Calculated properties

Formula  Symmetry  Functional  Formation energy from the elements [eV per atom]
orthorhombic TaCrSi  Pnma, no. 62  r2SCAN  -0.45
tetragonal K₂AgF₆  I4/mmm, no. 139  r²SCANh  -1.97